Ti3CrCN (Amm2) by vdW-DF2 → average DOS within approximately ±0.2 eV of the Fermi level 0.544 states/eV per atom, electron spin polarization in an energy window around E_F -11.47 %, largest local spin magnetic moment μ_spin 0.395 μ_B
LaFBr2 (R3m) by HSE06+D3 → m_e* 0.96 mₑ
cubic indium arsenide (Pa-3, cubic) by DFT-PBEsol → G_H 26.62 GPa, Young's modulus E in the Hill approximation 68.78 GPa, single-crystal elastic constant C11 89.05 GPa, single-crystal elastic constant C12 38.16 GPa, single-crystal elastic constant C44 27.43 GPa, ν_VRH 0.292; vs observed: InAs (F-43m): shear modulus 28 GPa, Young's modulus 74 GPa, Poisson's ratio 0.28 (polycrystal)
C5H10N2S2 (C2/c) by rVV10 → enthalpy of formation -0.09 eV/atom
triclinic manganese lead fluoride (MnPbF6) (P-1, triclinic), with the lattice vectors of MnSnF6 by DFT-PBEsol → mean distance to the closest neighbouring atom 1.889 Å, average distance from the Pb site to its 6 nearest neighbors 2.447 Å
trigonal cadmium lead zinc selenide (CdPb3Zn4Se8) (P3m1, trigonal) by PET-OMAD-S (machine-learned potential) → enthalpy of formation -0.48 eV/atom
orthorhombic intermetallic SrCaMg2Ag4 (Pmm2, orthorhombic), (010) plane strained biaxially by +2.4% by DFT-r2SCAN → d_max from Ca to its first coordination shell 3.999 Å, ε_⊥ (normal to the (010) plane) -1.841 %
trigonal Cd1 Hg5 S3 Se3 (P3m1, trigonal) by PET-OMat-S (machine-learned potential) → bulk modulus B_0 45 GPa
orthorhombic ordered Ta1.5Nb1.5Pt (Pmm2, orthorhombic) by PET-OMat-S (machine-learned potential) → min. optical phonon freq. at Γ (imag. as negative) 80.59 cm⁻¹
tetragonal barium magnesium bismuth fluoride (BaMgBiF) (P4/nmm, tetragonal) by SOGGA → hole effective mass (harmonic mean over directions) 0.320 mₑ
trigonal intermetallic BaEuIrZn6 (P3m1, trigonal), with the lattice vectors of BaCaIrZn6 by DFT-r2SCAN → average DOS within approximately ±0.2 eV of the Fermi level 0.544 states/eV per atom, electron spin polarization in an energy window around E_F 19.70 %, largest local spin magnetic moment μ_spin 6.861 μ_B
hexagonal intermetallic InHf3Bi5 (P6/mmm, hexagonal) by DFT-r2SCAN → calculated band gap E_g 0.00 eV
orthorhombic hafnium trisulfide (Cmcm, orthorhombic) by r²SCAN+D3(BJ) → m_e* 0.63 mₑ
PtMn (P4/mmm), +1.5% uniaxial strain along [100] by HISS (remark: doubtful: the run may have ended in a false, metastable or unconverged electronic or spin state) → average DOS within approximately ±0.4 eV of the Fermi level 0.213 states/eV per atom, largest local spin magnetic moment μ_spin 4.510 μ_B; vs observed: unstrained PtMn (P4/mmm): ordered moment 4.3 μB (for Mn, neutron diffraction)
monoclinic C4H10N4O2 (P21/c, monoclinic) by r²SCAN+D3(BJ) (remark: doubtful) → hole effective mass (harmonic mean over directions) 5.171 mₑ
cubic intermetallic MoGa (Pm-3m, cubic) by vdW-DF-C09 → average DOS within approximately ±0.2 eV of the Fermi level 0.918 states/eV per atom, mean Fermi speed 5.403 10⁵ m/s